Calculations on a recoiling B atom in boron nitride in F-43m (bonded to 4 N, 184-atom cell at 0 K, kicked about 3° off [110], 38° from pointing at a bonded neighbour, on a line that passes 0.1 Å from the B atom 2.5 Å ahead) with r2SCAN molecular dynamics yield a greatest kinetic energy of any other atom (after a recoil of 11.9 eV) of 1.6 eV, a greatest kinetic energy of any other atom (after a recoil of 14.3 eV) of 1.8 eV, a greatest kinetic energy of any other atom (after a recoil of 17.2 eV) of 1.8 eV, a greatest kinetic energy of any other atom (after a recoil of 20.6 eV) of 3.6 eV, a greatest kinetic energy of any other atom (after a recoil of 24.8 eV) of 2.6 eV and a greatest kinetic energy of any other atom (after a recoil of 27.1 eV) of 2.9 eV.